Si: the Si(001) surface with 3 O and 2 Si added, structure ab8391 was studied in PBEsol, where its energy change from the start equals -2.73 eV.

Within PBEsol, HfO2: monoclinic HfO2 with 2 Ta added, and 2 Hf and 1 O removed, in charge state +2, structure d9c898 is found to have an energy change from the start of -0.39 eV.